{"compound": "triclinic Ce5C2Cl9", "space_group": "P-1", "method": "r²SCAN+U shifted to the HSE06 gap", "real part of the refractive index at 589 nm with the electric field 27° off the a axis": 2.28, "refractive index at 589 nm in a direction 58° from the b axis": 2.31, "589 nm refractive index for polarization 3° off the c-axis": 2.60}
{"compound": "C7H6BrCl", "space_group": "Pna21", "method": "r²SCAN+rVV10 shifted to the HSE06 gap", "a-axis refractive index at 589 nm": 1.98, "refractive index nb at 589 nm": 1.83, "refractive index nc at 589 nm": 1.72}